Q: What does HSE06 give for ordered Hf₀.₅Zr₀.₅GeO₄ (space group Pm)?
A: The calculated largest gap near EF is 3.846 eV and the calculated E_LUMO − E_HOMO is 3.846 eV.

Task: estimate the HSE06 result for Sb substituting for Te in Cd5S2Se2Te (space group Cm) (1 in 4) (remark: doubtful).
Answer: calculated largest gap near EF 0.562 eV

Q: What does RS-DDH give for a neutral tellurium-on-molybdenum antisite (Te_Mo) (next to 2 S, 3 Se and 1 Te) in ordered MoS₀.₅Se₁.₂₅Te₀.₂₅ (space group Pm) (24 atoms per supercell)?
A: The calculated largest gap near EF is 0.353 eV and the calculated E_LUMO − E_HOMO is 0.353 eV.

Task: estimate the r2SCAN result for a neutral Ga-on-Al antisite in InGa5Al2N8 (space group C222) (32-atom cell).
Answer: calculated largest gap near EF 2.119 eV and calculated E_LUMO − E_HOMO 2.119 eV

Q: What does HSE06 give for a neutral bromine-on-iodine antisite (Br_I) in Cu₂HgBr₃I (space group Cm) (35 atoms per supercell)?
A: The calculated largest gap near EF is 1.575 eV and the calculated E_LUMO − E_HOMO is 1.575 eV.

Task: estimate the r²SCAN+rVV10 result for a neutral vacancy on the sulfur sublattice (v_S) (next to 1 Mo and 2 Nb) in a sheet of VMoNbS₆ (27 atoms per supercell).
Answer: calculated largest gap near EF 0.705 eV and calculated E_LUMO − E_HOMO 0.061 eV

Q: What does r2SCAN give for Hg substituting for Al (next to 2 P and 2 Sb) in Al3P2Sb (space group I-4m2) (1 in 15)?
A: The calculated largest gap near EF is 0.756 eV and the calculated E_LUMO − E_HOMO is 0.000 eV.

Task: estimate the r²SCANh result for Bi substituting for Ni in NiB2SiO6 (space group R-3) (1 in 7).
Answer: calculated largest gap near EF 4.312 eV, calculated E_LUMO − E_HOMO 0.000 eV, net spin magnetisation per cell 11 μB and maximum local spin moment 1.655 μB

Q: What does r²SCAN+D3(BJ) give for a calcium-on-scandium substitution (Ca_Sc) (site 2 of 4) in Sr₃Sc₄O₉ (space group R3) (1 in every 8 substituted)?
A: The calculated largest gap near EF is 4.014 eV and the calculated E_LUMO − E_HOMO is 0.000 eV.

Task: estimate the TASK result for a cobalt-on-aluminum substitution (Co_Al) in orthorhombic perovskite scandium aluminate (1 in every 8 substituted).
Answer: calculated largest gap near EF 2.442 eV and calculated E_LUMO − E_HOMO 2.442 eV

Task: estimate the HSE06 result for Cd3HgTe4 (space group I-42m).
Answer: calculated largest gap near EF 1.143 eV and calculated E_LUMO − E_HOMO 1.143 eV
As measured, Cd0.75Hg0.25Te (alloy, F-43m) has an optical gap of 1.15 eV (film, electrodeposited as x = 0.72, annealed at 300 C with Hg loss, optical absorption).

Q: What does PBE0 give for a magnesium-on-calcium substitution (Mg_Ca) (site 1 of 3) in Ca₆Si₂O (space group P2₁/c) (1 in every 24 substituted)?
A: The calculated largest gap near EF is 1.292 eV and the calculated E_LUMO − E_HOMO is 1.292 eV.